First-principles data

PBEsol run on Ga4AlP4As [R3m], (11-20) surface, 3.9 Å film finished: electron affinity χ = 3.81 eV
PBE0@PBE run on (110) CdMgSe2 surface [I-42d, No. 122], film thickness 4.2 Å finished: electron affinity χ = 3.04 eV
r²SCAN run on S2W, two-dimensional structure finished: electron affinity χ = 3.80 eV
r2SCAN+D3(BJ) run on HfSSe [Cm, No. 8], two-dimensional structure, 1L finished: electron affinity χ = 5.00 eV
r²SCAN run on (001) orthorhombic BaCl2 surface [Pnma, No. 62], film thickness 4.7 Å finished: electron affinity χ = 1.76 eV
PBE run on Si2GeSn [R3m], (11-20) surface, 6.1 Å film, hydrogen-capped finished: electron affinity χ = 3.23 eV
revPBE run on SnSe, sheet finished: electron affinity χ = 3.26 eV
HSE06@PBE run on ZrO2 [P42/nmc], (100) surface, 3.6 Å film finished: electron affinity χ = 1.84 eV [measured: ZrO2 (phase not stated): electron affinity 2.4 eV]